r2SCAN+rVV10 predicts that the reaction Ge-Se + NH3 → Ge-NH2 + H-Se of one molecule with one Ge-Se bond in GeSe glass (at one 2.5 Å bond picked for a low transition state, with the attacked Ge bonded to 2 Se, and the leaving Se to 2 Ge at an angle of 93° to the bond, in the product) (remark: a learned potential made the glass; the attacked bond doesn't fully break) has a Bader charge of the attacked Ge of 0.87 e, a Bader charge of the leaving Se of -0.21 e, a Bader charge of the molecule's N of -1.37 e and a Bader charge of the transferred H of -0.02 e.